First-principles data

- PdGeS (Pmn21): r²SCAN+rVV10 density 6.67 g/cc, energy relative to competing phases 33 meV/atom, cohesive energy of the solid 4.34 eV per atom, DOS at EF 0.08 per eV per atom
- Nb3ZnLiO9 (P3c1): r2SCAN meta-GGA density 5.04 g/cc, energy relative to competing phases 46 meV/atom, cohesive energy of the solid 6.08 eV per atom
- Zn2Ni3Si4 (P-3m1): r2SCAN meta-GGA density 5.76 g/cc, energy relative to competing phases 54 meV/atom, cohesive energy of the solid 4.25 eV per atom, DOS at EF 0.30 per eV per atom
- MgCN2 (magnesium carbodiimide) (R-3m): r²SCAN+rVV10 density 2.48 g/cc, cohesive energy of the solid 5.57 eV per atom
- YCaH4 (P4/mmm): r2SCAN meta-GGA density 2.99 g/cc, energy relative to competing phases 34 meV/atom, cohesive energy of the solid 3.29 eV per atom, DOS at EF 0.25 per eV per atom
- SrBaH3 (P-6m2): r2SCAN meta-GGA density 4.04 g/cc, energy relative to competing phases 84 meV/atom, cohesive energy of the solid 2.67 eV per atom, DOS at EF 0.07 per eV per atom
- TaLaSr2O6 (P2_1/c): r2SCAN meta-GGA density 6.52 g/cc, energy relative to competing phases 5 meV/atom, cohesive energy of the solid 6.62 eV per atom
- Tl2Se3 (dithallium triselenide) (C2/c): r2SCAN meta-GGA density 7.43 g/cc, energy relative to competing phases 39 meV/atom, cohesive energy of the solid 2.61 eV per atom
- TaZr2CN2 (P-3m1): r2SCAN meta-GGA density 9.42 g/cc, cohesive energy of the solid 7.44 eV per atom, DOS at EF 0.29 per eV per atom
- NaBiF6 (sodium hexafluorobismuthate) (R-3): r²SCAN+rVV10 density 4.88 g/cc, energy relative to competing phases -69 meV/atom, cohesive energy of the solid 3.49 eV per atom
- SrRa2Cl6 (P-3m1): r²SCAN+rVV10 density 4.27 g/cc, energy relative to competing phases 28 meV/atom, cohesive energy of the solid 4.39 eV per atom
- La2SiCl2 (R-3m): r²SCAN+D4 density 4.03 g/cc, energy relative to competing phases 23 meV/atom
- ordered GaSe0.25S0.75 (P3m1): r²SCAN+rVV10 density 4.22 g/cc, energy relative to competing phases 16 meV/atom, cohesive energy of the solid 3.74 eV per atom
- ClO2F7 (C2): r²SCAN+rVV10 density 2.42 g/cc, energy relative to competing phases 8 meV/atom, cohesive energy of the solid 1.80 eV per atom
- Sc2NF (R-3m): r2SCAN meta-GGA density 4.14 g/cc, energy relative to competing phases 219 meV/atom, cohesive energy of the solid 5.73 eV per atom, DOS at EF 0.21 per eV per atom
- SrGaAsO (R3m): r2SCAN meta-GGA density 4.92 g/cc, cohesive energy of the solid 4.38 eV per atom
- Ag2TiOF4 (Pnma): r²SCAN+rVV10 density 5.71 g/cc, energy relative to competing phases 4 meV/atom, cohesive energy of the solid 4.60 eV per atom
- KAs4O6N3 (P6/mmm): r²SCAN+rVV10 density 3.62 g/cc, energy relative to competing phases 93 meV/atom, cohesive energy of the solid 4.21 eV per atom
- AlNaPo2 (I4/mcm): r²SCAN+rVV10 density 6.28 g/cc, energy relative to competing phases -32 meV/atom, cohesive energy of the solid 3.02 eV per atom
- CaAu5 (P6/mmm): r2SCAN meta-GGA density 13.75 g/cc, energy relative to competing phases 10 meV/atom, cohesive energy of the solid 3.63 eV per atom, DOS at EF 0.29 per eV per atom
- Pb2In8Sr3Te3 (P4/mmm): r²SCAN+rVV10 density 6.55 g/cc, cohesive energy of the solid 3.22 eV per atom, DOS at EF 0.274 per eV per atom
- PdRb2O2 (Immm): r2SCAN meta-GGA density 5.42 g/cc, energy relative to competing phases 31 meV/atom, cohesive energy of the solid 3.34 eV per atom
- δ-Pd2Al3 (P-3m1): rev-vdW-DF2 density 6.08 g/cc, DOS at EF 0.24 per eV per atom [observed: density 6.132 g/cm³ (X-ray)]
- Pb5Bi2 (R-3m): r²SCAN+rVV10 density 11.32 g/cc, energy relative to competing phases 54 meV/atom, cohesive energy of the solid 2.89 eV per atom, DOS at EF 0.53 per eV per atom